Calculated properties

MACE-MPA-0 (machine-learned potential) gives ZnSe (Cmc2₁, no. 36) a shear modulus (Hill average) of 25.91 GPa, a Young's modulus (Hill average) of 67.78 GPa, an elastic constant C11 of 95.73 GPa, an elastic constant C12 of 46.49 GPa, an elastic constant C13 of 33.35 GPa and an elastic constant C33 of 111.5 GPa. Measurements on ZnSe (F-43m) find a shear modulus of 28.5 GPa (polycrystal) and a Young's modulus of 70.3 GPa.
SevenNet-l3i5 (machine-learned potential) gives Sr₄CaCdP₂Bi₂ (P4/mmm, no. 123) a shear modulus (Hill average) of 20.69 GPa, a Young's modulus (Hill average) of 53.55 GPa, an elastic constant C11 of 84.67 GPa, an elastic constant C12 of 21.32 GPa, an elastic constant C13 of 22.30 GPa and an elastic constant C33 of 88.72 GPa.
MACE-MPA-0 (machine-learned potential) predicts that PtNi₃Ge₄ (Pm, no. 6) has a shear modulus (Hill average) of 48.54 GPa, a Young's modulus (Hill average) of 128.8 GPa and a Poisson's ratio (Hill average) of 0.327.
PET-OMat-S (machine-learned potential) predicts that Rb4Al3InGa2 (Imm2) has a shear modulus (Hill average) of 12.55 GPa, a Young's modulus (Hill average) of 30.41 GPa, a highest zone-centre vibration of the computed cell of 370.6 cm⁻¹, an energy of mixing from Rb4Al5In and Rb4InGa5 in the Imm2 structure of -16.98 meV/atom, a Poisson's ratio (Hill average) of 0.212 and a longitudinal speed of sound in a polycrystal of 3.176 km/s.
MACE-MPA-0 (machine-learned potential) predicts that BaAgZn₂ (R3̄m, no. 166) has a shear modulus (Hill average) of 13.78 GPa, a Young's modulus (Hill average) of 36.42 GPa, an elastic constant C11 of 68.30 GPa, an elastic constant C12 of 31.33 GPa, an elastic constant C13 of 16.47 GPa and an elastic constant C33 of 49.51 GPa.
SevenNet-0+D3(BJ) (machine-learned potential) predicts that In₂Ga₂SSe₃ (P3m1, no. 156) has a shear modulus (Hill average) of 14.41 GPa, a Young's modulus (Hill average) of 37.78 GPa, an elastic constant C11 of 73.07 GPa, an elastic constant C12 of 29.80 GPa, an elastic constant C13 of 13.40 GPa and an elastic constant C33 of 50.64 GPa.
PET-OMAD-S+D3(BJ) (machine-learned potential) predicts that Zn₅In₂TeSe₇ (Cm, no. 8) has a shear modulus (Hill average) of 23.18 GPa, a Young's modulus (Hill average) of 60.58 GPa, a highest zone-centre vibration of the computed cell of 245.2 cm⁻¹, an energy of mixing from Zn5In2Se8 and Zn5In2Te8 in the I-4m2 structure of 4.413 meV/atom, a Poisson's ratio (Hill average) of 0.307 and a longitudinal speed of sound in a polycrystal of 3.814 km/s.
PET-MAD-S 1.6+D3(BJ) (machine-learned potential) gives AlInGa₄SeS₅ (Cm, no. 8) a shear modulus (Hill average) of 19.84 GPa, a Young's modulus (Hill average) of 50.18 GPa, a highest zone-centre vibration of the computed cell of 435.1 cm⁻¹, an energy of mixing from In2Ga4SeS5 and Al2Ga4SeS5 in the Cm structure of 0.417 meV/atom and a Poisson's ratio (Hill average) of 0.265.
EAM (force field) predicts that CoPdNi (P3m1, no. 156) has a shear modulus (Hill average) of 53.15 GPa, a Young's modulus (Hill average) of 143.2 GPa, an elastic constant C11 of 241.1 GPa, an elastic constant C12 of 138.5 GPa, an elastic constant C13 of 99.86 GPa and an elastic constant C33 of 245.0 GPa.
EAM (force field) predicts that Ni₅Co₂Cu₄ (Cm, no. 8) has a shear modulus (Hill average) of 74.32 GPa, a Young's modulus (Hill average) of 192.8 GPa, a highest zone-centre vibration of the computed cell of 291.6 cm⁻¹, an energy of mixing from Ni5Cu6 and Ni5Co6 in the C2/m structure of 5.468 meV/atom, a Poisson's ratio (Hill average) of 0.297 and a longitudinal speed of sound in a polycrystal of 5.368 km/s.
DFT-HSE06 gives Fr₃YLu₂S₆ (C2/m, no. 12) a shear modulus (Hill average) of 27.55 GPa, a Young's modulus (Hill average) of 68.54 GPa, an energy of mixing from FrLuS2 and FrYS2 in the R-3m structure of 0.543 meV/atom, a Poisson's ratio (Hill average) of 0.244, a longitudinal speed of sound in a polycrystal of 3.628 km/s and a transverse speed of sound in a polycrystal of 2.111 km/s.
SevenNet-l3i5+D3(BJ) (machine-learned potential) gives Ag₂N₂C₂SO (Pm, no. 6) a shear modulus (Hill average) of 5.92 GPa, a Young's modulus (Hill average) of 15.79 GPa, a highest zone-centre vibration of the computed cell of 2194 cm⁻¹ and a Poisson's ratio (Hill average) of 0.334.
DFT-HSE06 gives CsAsS₃ (Immm, no. 71) a shear modulus (Hill average) of 3.04 GPa, a Young's modulus (Hill average) of 7.97 GPa, a Poisson's ratio (Hill average) of 0.309, a longitudinal speed of sound in a polycrystal of 1.934 km/s, a transverse speed of sound in a polycrystal of 1.017 km/s and an elastic Debye temperature of 104.2 K.
PET-OMAD-S (machine-learned potential) gives In₂Ga₆As₂Bi₃Sb₃ (C2, no. 5) a shear modulus (Hill average) of 21.12 GPa, a Young's modulus (Hill average) of 54.91 GPa, a highest zone-centre vibration of the computed cell of 221.0 cm⁻¹, an energy of mixing from InGa3AsSb3 and InGa3AsBi3 in the Pmm2 structure of 3.159 meV/atom, a Poisson's ratio (Hill average) of 0.300 and a longitudinal speed of sound in a polycrystal of 3.426 km/s.
MACE-MPA-0 (machine-learned potential) predicts that Mn₂FeGa (Fm3̄m, no. 225) has a shear modulus (Hill average) of 64.25 GPa, a Young's modulus (Hill average) of 166.5 GPa, an elastic constant C11 of 165.2 GPa, an elastic constant C12 of 121.2 GPa, an elastic constant C44 of 126.9 GPa and a Poisson's ratio (Hill average) of 0.296.
MACE-MPA-0 (machine-learned potential) gives K₂CdSnS₄ (C2, no. 5) a shear modulus (Hill average) of 9.46 GPa, a Young's modulus (Hill average) of 24.85 GPa, a Poisson's ratio (Hill average) of 0.314, a longitudinal speed of sound in a polycrystal of 3.387 km/s, a transverse speed of sound in a polycrystal of 1.764 km/s and an elastic Debye temperature of 189.4 K.
r²SCAN+D3(BJ) predicts that La₄SiGeBr₄ (P2/m, no. 10) has a shear modulus (Hill average) of 15.23 GPa, a Young's modulus (Hill average) of 37.85 GPa, a highest zone-centre vibration of the computed cell of 265.2 cm⁻¹, an energy of mixing from La2SiBr2 and La2GeBr2 in the R-3m structure of -0.051 meV/atom and a Poisson's ratio (Hill average) of 0.243.
PET-MAD-S 1.6 (machine-learned potential) gives Hf2Ta4Si3Ge (Amm2) a shear modulus (Hill average) of 106.2 GPa, a Young's modulus (Hill average) of 262.2 GPa, a highest zone-centre vibration of the computed cell of 429.0 cm⁻¹, an energy of mixing from HfTa2Si2 and HfTa2Ge2 in the P4/mbm structure of -1.016 meV/atom, a Poisson's ratio (Hill average) of 0.235 and a longitudinal speed of sound in a polycrystal of 4.952 km/s.
PET-OMAD-S (machine-learned potential) predicts that In₄AlGaAs₂Sb₄ (C222, no. 21) has a shear modulus (Hill average) of 21.91 GPa, a Young's modulus (Hill average) of 58.33 GPa, a highest zone-centre vibration of the computed cell of 250.3 cm⁻¹, a Poisson's ratio (Hill average) of 0.331, a longitudinal speed of sound in a polycrystal of 3.546 km/s and a transverse speed of sound in a polycrystal of 1.781 km/s.
DFT-PBEsol gives Ba₃As₂Bi (P6̄2m, no. 189) a shear modulus (Hill average) of 14.53 GPa, a Young's modulus (Hill average) of 38.06 GPa, an elastic constant C11 of 52.59 GPa, an elastic constant C12 of 29.57 GPa, an elastic constant C13 of 21.38 GPa and an elastic constant C33 of 51.19 GPa.
MACE-MPA-0 (machine-learned potential) predicts that Ca2LaYGa4Ge4 (C2/m) has a shear modulus (Hill average) of 36.89 GPa, a Young's modulus (Hill average) of 90.92 GPa, a highest zone-centre vibration of the computed cell of 214.9 cm⁻¹, a Poisson's ratio (Hill average) of 0.232, a longitudinal speed of sound in a polycrystal of 4.472 km/s and a transverse speed of sound in a polycrystal of 2.641 km/s.
PET-OMat-S (machine-learned potential) gives V₃Fe₄Ga (Pmmm, no. 47) a shear modulus (Hill average) of 73.60 GPa, a Young's modulus (Hill average) of 195.2 GPa, a Poisson's ratio (Hill average) of 0.326, a longitudinal speed of sound in a polycrystal of 6.043 km/s, a transverse speed of sound in a polycrystal of 3.068 km/s and an elastic Debye temperature of 449.2 K.
PET-MAD-S 1.6 (machine-learned potential) gives AgSi₂As₃ (Cc, no. 9) a shear modulus (Hill average) of 29.81 GPa, a Young's modulus (Hill average) of 77.93 GPa, a highest zone-centre vibration of the computed cell of 414.5 cm⁻¹, a Poisson's ratio (Hill average) of 0.307, a longitudinal speed of sound in a polycrystal of 4.723 km/s and a transverse speed of sound in a polycrystal of 2.493 km/s.
PET-OMAD-S (machine-learned potential) gives NaCd₂InS₄ (I4̄2m, no. 121) a shear modulus (Hill average) of 13.11 GPa, a Young's modulus (Hill average) of 36.01 GPa, an elastic constant C11 of 60.93 GPa, an elastic constant C12 of 42.61 GPa, an elastic constant C13 of 42.44 GPa and an elastic constant C33 of 53.45 GPa.